First-principles data

hexagonal Hf<sub>2</sub>Zr<sub>7</sub> [P-62m] by r2SCAN meta-GGA => n(Hf 5d) per atom summed over filled states 3.1, mean energy of the filled hafnium 5d states measured from the Fermi level -1.55 eV, n(Zr 4d) per atom summed over filled states 3.1, mean energy of the filled zirconium 4d states measured from the Fermi level -1.56 eV
orthorhombic ScZrPtGa [Amm2] by r2SCAN meta-GGA => n(Ga 4s) per atom summed over filled states 1.2, mean energy of the filled gallium 4s states measured from the Fermi level -6.73 eV, n(Ga 4p) per atom summed over filled states 2.6, mean energy of the filled gallium 4p states measured from the Fermi level -2.43 eV
tetragonal RhPd<sub>4</sub>In<sub>5</sub> [P4/mmm] by r2SCAN meta-GGA => n(Rh 4d) per atom summed over filled states 8.5, mean energy of the filled rhodium 4d states measured from the Fermi level -2.47 eV, n(Pd 4d) per atom summed over filled states 9.4, mean energy of the filled palladium 4d states measured from the Fermi level -3.38 eV, n(In 5s) per atom summed over filled states 1.0, mean energy of the filled indium 5s states measured from the Fermi level -6.90 eV
monoclinic Na<sub>2</sub>Sr<sub>3</sub>ZrO<sub>6</sub> [C2/m] by r2SCAN meta-GGA => n(Zr 4d) per atom summed over filled states 1.8, occupied Zr 4d band center relative to the valence band maximum -1.99 eV, n(O 2p) per atom summed over filled states 5.2, occupied O 2p band center relative to the valence band maximum -1.07 eV